Calculated properties

compound  symmetry  case  theory  remark  result
decomposition of Mo(PF3)6* to Mo(PF3)5* + PF3* on t-MoSi2(112) with Si termination and a precoverage of 2.4 H/nm²  -  1.65 nm² surface supercell  harmonic transition-state theory on RPBE//rev-vdW-DF2  may be too fast, as any rise to the separated fragments isn't counted  log10 of the reaction probability per collision from the gas (300 °C, if the layer doesn't block it) -21.3
Co(0001) clean surface  -  reaction AlMe* → Al* + Me* (further dissociation; following AlMe3 → AlMe2* + Me* and then AlMe2* → AlMe* + Me*; the grafted Al is bonded to three Co of the surface), surface cell area 0.84 nm²  transition-state theory on RPBE//r²SCAN+rVV10  not checked against measurements  log10 of the rate constant of crossing the barrier in s⁻¹ (100 °C) -9.8; log10 of the rate constant of crossing the barrier in s⁻¹ (200 °C) -5.2; log10 of the rate constant of crossing the barrier in s⁻¹ (300 °C) -2.2; log10 of the rate constant of crossing the barrier in s⁻¹ (400 °C) -0.1
Si0.5Ge0.5(100) with every dimer's Si capped by OH and its Ge by H, the OH groups on alternate sides of the row  -  band of the Ge-H stretch of GeH bonded to three Si (one mode per cell) at the reacting site before the step O-H* + MoO2Cl2 → O-MoO2Cl* + HCl, 1.2 nm² supercell  PBEsol  one random arrangement of the alloy  harmonic wavenumber 1985 cm-1
Ta diffusion along the Ru(0001)/N-terminated TiN(111) coincidence interface  -  near-coincidence 16:13 cell, rotated through 13.9°, TiN layer under 0.3% and 0.3% in-plane strain  RPBE  the same calculation in r2SCAN missed its lab check; an idealized interface  activation energy including any defect formation (along [2-1-10]) 3.27 eV; activation energy including any defect formation (along [01-10]) 3.27 eV; activation energy in the easiest direction minus the bulk's -1.47 eV; activation energy in the easiest direction minus the bulk's, plus the segregation energy -3.19 eV
α-quartz SiO2(0001) hydroxylated with 9.7 geminal silanols per nm²  -  one impact of a neutral 25 eV Ar atom, impacting along the normal, in-plane distances 1.53 Å from the uppermost O and 1.77 Å from H 0.1 Å below the top, at 0 K, when the force on the projectile peaks  r²SCAN  not checked against measurements; one trajectory, not a mean  potential energy (relative to the slab at rest and the projectile far away) 10.15 eV
Si4O5N2 on Si(001)  -  Si dangling bond (backed by three Si, a centre of the Pb family) with added SH near the interface, at a depth of 0.9 Å in the Si from interface 1  r²SCAN  one site in one model; shallow levels aren't counted; a lower structure may be missing  stable charge across the gap of Si 0.00 e
gas-phase ligand exchange MoO2(acac)2 + BH3 → MoH(O)2(acac) + BH2OC(CH3)(CHC(CH3)(O))  -  acac: acetylacetonate  PW6B95-D3(BJ)//ωB97X-D3(BJ)  not checked against measurements  transition-state enthalpy at 298 K (relative to the separated reactants, singlet path, step 2 of 2) -13.3 kJ/mol
I/Si(111), coverage 1.3 I nm⁻², adsorbed on the clean 2×2 adatom/rest-atom reconstruction  -  removal of one surface atom as SiI(g), surface unit cell of 1.53 nm²  HSE06//r²SCAN+rVV10  not checked against measurements; a rebuilt layer, which a real surface needn't reach; an upper bound  removal energy (at the easiest site found, with any ligands taken from the surface) 6.16 eV
bare GaN (10-10) substrate  -  surface Ga atom (bonded to 3 N, and to Cl of the adsorbate; 0.1 Å below the adsorbate-free surface's top heavy atom) beside reacted AlCl3 (split into AlCl2 (on Ga and N) and Cl (on Ga)), adsorbate coverage of 1.01 per nm²  r²SCAN ΔSCF on r²SCAN+rVV10 geometries  its lab check passed, but had no case like this; other products may be lower  core-level Ga 2p3/2 binding-energy shift (relative to the substrate's own line) 1.01 eV; initial-state part of the Ga 2p3/2 shift (relative to the substrate's own line) 0.92 eV; final-state (screening) part of the Ga 2p3/2 shift (relative to the substrate's own line) 0.09 eV
ditantalum carbide (Ta2C)  No. 164  vacancy-assisted Zr migration, substitutional on the Ta site, paired with V_Ta  r²SCAN  not checked against measurements  solute-vacancy binding energy (positive if they attract) 0.31 eV
Rh at the coincidence interface of Cu(111) with N-terminated TiN(111)  -  substituting for Cu 0.8 Å from the interface plane, one solute atom per 0.66 nm², matched at 4:3 surface cells, rotated by 30°, TiN strained by -2.4% and -2.4%  r²SCAN  not checked against measurements; an idealized interface, with no sites tried inside the TiN  segregation energy from a substitutional site in bulk Cu (negative if bound) 0.38 eV
product complex for the gas-phase protonolysis reaction AlH(CH3)2 + H2O2 → AlH(CH3)(OOH) + CH4  -  singlet spin state  ωB97X-D3(BJ)  -  Al-C distance (bond that the reaction breaks) 2.97 Å; Al-C Mayer bond order (bond that the reaction breaks) 0.12; H-O distance (bond that the reaction breaks) 2.87 Å; H-O Mayer bond order (bond that the reaction breaks) 0.00; Al-O distance (bond that the reaction forms) 1.79 Å; Al-O Mayer bond order (bond that the reaction forms) 1.26
vacant O site near the interface of orthorhombic-phase HfO2(100) on amorphous SiO2  -  located 0.7 Å inside the orthorhombic HfO2 layer from interface 1  TASK  one site in one model; shallow levels aren't counted; a lower state of another sort isn't counted  stable charge with the Fermi level at the VBM of orthorhombic HfO2 2 e; stable charge with the Fermi level at the CBM of orthorhombic HfO2 0.00 e
dizinc stannate (Zn2SnO4)  No. 91  Ti_Sn defect  HSE06  this charge state isn't settled  distance from the Ti atom to its nearest neighbour, O (charge +2) 1.87 Å; displacement of the Ti atom from the lattice site (charge +2) 0.29 Å; distance from the Ti atom to its nearest neighbour, O (charge 0) 1.86 Å; displacement of the Ti atom from the lattice site (charge 0) 0.10 Å
an O vacancy with added N near the interface of amorphous SiO2 on amorphous InGaZnO4  -  0.8 Å into the amorphous InGaZnO4 from interface 1  r²SCAN  one site in one model; a lower structure may be missing; includes a wider rearrangement of the stack; an unsure charge correction; not checked against measurements  passivation reaction energy (negative if exothermic) exchanging atoms with N2 molecules (Fermi level at mid-gap of amorphous InGaZnO4) -0.40 eV; passivation reaction energy (negative if exothermic) from NH3, releasing 3/2 H2 (Fermi level at mid-gap of amorphous InGaZnO4) 0.59 eV
amorphous In-Ga-Zn oxide (In:Ga:Zn = 3:1:1)  -  O atom (bonded to 3 In; 2.64 Å from the defect) at interstitial H (charge -1; as H on metal; nearest metals Zn at 1.7 Å, In at 1.8 Å, Zn at 2.8 Å, Ga at 3.1 Å and In at 3.2 Å)  LAK on r²SCAN geometries  such values missed their lab check; a learned potential made the glass; usually not the lowest form at this charge  quadrupole coupling C_Q of ¹⁷O 5.26 MHz
amorphous Ga-Zn oxide (Ga:Zn = 5:1)  -  O atom (bonded to 3 Ga; to 2 Ga and 1 Zn without the defect; 3.95 Å from the defect) at interstitial H (charge +1; as a hydroxyl; nearest metals Ga at 2.5 Å, Ga at 2.6 Å, Ga at 2.6 Å, Ga at 2.7 Å and Ga at 3.3 Å)  HSE06 on r²SCAN geometries  such values missed their lab check; a learned potential made the glass; includes a lasting rearrangement of the glass  quadrupole coupling C_Q of ¹⁷O 5.36 MHz
an adlayer of TiCp on Si/Ti-terminated C54-TiSi2(131) (axes a < b < c)  -  1.84 nm² cell  r²SCAN+rVV10//rev-vdW-DF2  not checked against measurements; may be too high, as it was run without spin  mean formation energy per adsorbate (2.7 per nm², against Ti(s), CH4(g) and H2(g)) 3.89 eV; mean formation energy per adsorbate (3.3 per nm², against Ti(s), CH4(g) and H2(g)) 4.11 eV; mean formation energy per adsorbate (3.8 per nm², against Ti(s), CH4(g) and H2(g)) 4.29 eV; mean formation energy per adsorbate (4.3 per nm², against Ti(s), CH4(g) and H2(g)) 4.58 eV; mean formation energy per adsorbate (5.4 per nm², against Ti(s), CH4(g) and H2(g)) 5.07 eV
Ta5N6  P63/mcm  O trapped at a vacancy of N  PBEsol on rescaled r²SCAN geometries  not checked against measurements; the real crystal is probably full of vacancies, unlike this ideal one  log10 of the vacancies per host atom needed to trap half of the O (100 °C) -64.8; log10 of the vacancies per host atom needed to trap half of the O (400 °C) -36.2; log10 of the vacancies per host atom needed to trap half of the O (800 °C) -23.0
cyclo[CH(SiH3)CHCHCHCH](ads) → cyclo[CH(SiH2)CHCHCHCH](ads) + H(ads) on Si-terminated ZrSi2(021), axes ordered c < a < b  -  -  r²SCAN+rVV10//rev-vdW-DF2  the same calculation in rev-vdW-DF2 missed its lab check; the barrier may be too low, as DFT didn't follow the whole path  activation barrier from the adsorbed reactant 0.62 eV; energy of the transition state relative to the gas-phase reactant -0.92 eV
reaction Hf(MeCp)(CH3)* → Hf(CH3)* + (MeCp)* on Hf/N-terminated HfN(100)  -  -  rev-vdW-DF2  DFT didn't follow the whole path  Hf-C distance in the transition state (breaking bond) 3.83 Å; magnitude of the transition state's imaginary frequency (rigid slab) 70 cm-1; net Bader charge on the adsorbate in the transition state -0.71 e; zero-point correction to the forward barrier -0.06 eV
Al7BN8  Cm  interstitial Mo, an ordered alloy  HSE06  a lower state may be missing; this method missed its lab check on levels  emission width at 300 K (electron capture at charge +1) 0.69 eV
corundum (aluminum(III) oxide)  -  (Ca_Al–Hf_Al) defect complex, minimum-energy configuration at every charge state  r²SCAN  the supercell may bias an open shell's anisotropy; not checked against measurements  lowest principal value of the elastic dipole (positive if it expands the crystal) (charge -1, Fermi level at the valence band top) 21.9 eV; middle principal value of the elastic dipole (positive if it expands the crystal) (charge -1, Fermi level at the valence band top) 48.0 eV; highest principal value of the elastic dipole (positive if it expands the crystal) (charge -1, Fermi level at the valence band top) 48.0 eV
cubic Y2O3  Ia-3  N on O's site next to Si on Y's site, charge +3, spin 1/2, on the Y site with 6 O at a mean 2.28 Å, about C1 symmetry, nucleus: Y with 6 O at 2.18 to 2.47 Å, 3.37 Å from the atom with the most spin  PBEsol on HSE06 geometries  the isotropic part lacks core polarization  isotropic ⁸⁹Y hyperfine coupling a -7.29 MHz; axial ⁸⁹Y hyperfine coupling b (A∥ = a + 2b) -1.06 MHz